DFT results

CsCl-type ScRh was studied in PET-OMAD-S (machine-learned potential), where its shear modulus (Hill average) equals 50.32 GPa, its Young's modulus (Hill average) equals 134.8 GPa, its elastic constant C11 equals 193.7 GPa, its elastic constant C12 equals 112.1 GPa, its elastic constant C44 equals 57.92 GPa and its Poisson's ratio (Hill average) equals 0.339.
ordered Mg$_{0.8}$Hg$_{0.2}$O in I4/m was studied in HSE06, where its elastic constant C33 equals 254.5 GPa, its elastic constant C44 equals 110.0 GPa, its Poisson's ratio (Hill average) equals 0.270, its longitudinal speed of sound in a polycrystal equals 6.689 km/s, its transverse speed of sound in a polycrystal equals 3.755 km/s and its elastic Debye temperature equals 569.0 K.
TiNbV2N4 in P3m1 was studied in BEEF-vdW, where its volume equals 11.2 Å³/atom.
Within vdW-DF-cx, Tl$_2$Pb$_2$S$_3$ (thallium lead sulfide) in C2/m (+1% (001) biaxial strain) is found to have an energy relative to the unstrained cell of 1.074 meV/atom and a mean in-plane stress, positive in tension of 0.619 GPa.
the W-Co compound WCo in Pmma was studied in PBEsol, where its density of states within about 0.2 eV of the Fermi level equals 0.864 states/eV per atom and its mean Fermi velocity equals 3.765 10⁵ m/s.
Within DD-r2SCANH, CdMg$_4$S$_4$Se in I$\bar{4}$m2 is found to have a calculated smallest direct gap of 4.567 eV.
NaCu2PSeS3 in Cm was studied in r2SCAN, where its energy of formation equals -0.56 eV/atom.
Hf2Ru in I4/mmm was studied in PBEsol, where its density of states within about 0.2 eV of the Fermi level equals 0.987 states/eV per atom, its mean Fermi velocity equals 3.388 10⁵ m/s, its Drude plasma energy (mean over directions) equals 4.564 eV, its Drude plasma energy (in the basal plane) equals 5.112 eV, its Drude plasma energy (along c) equals 3.200 eV and its resistivity times mean free path, ρλ (mean over directions) equals 9.993 10⁻¹⁶ Ω m².